DFT results

With HSE06, we obtain for the neutral V<sub>Ti</sub> defect (site 1 of 2) in tetragonal Ti<sub>8</sub>AlC<sub>4</sub> (I4/m) (relative to the pure elements, supercell of 26 atoms) (remark: doubtful: it includes the strain energy of another functional's geometry) a formation energy E<sub>f</sub> of 4.9 eV.
With PBEsol, we obtain for the neutral Ga<sub>Y</sub> defect in tetragonal Y<sub>2</sub>IrNi<sub>3</sub>Ga<sub>4</sub> (P-4m2) (relative to the pure elements, supercell of 30 atoms) a formation energy E<sub>f</sub> of 3.0 eV.
With mBEEF, we obtain for the neutral F<sub>i</sub> defect in trigonal KCdBiCl<sub>6</sub> (P312) (relative to the pure elements, supercell of 27 atoms) (remark: doubtful: it includes the strain energy of another functional's geometry) a formation energy E<sub>f</sub> of -0.7 eV.
With PBEsol, we obtain for the neutral V<sub>C</sub> defect (next to 6 Sc) in tetragonal Sc<sub>3</sub>BC<sub>3</sub> (P4/mmm) (relative to the pure elements, supercell of 28 atoms) a formation energy E<sub>f</sub> of 0.4 eV.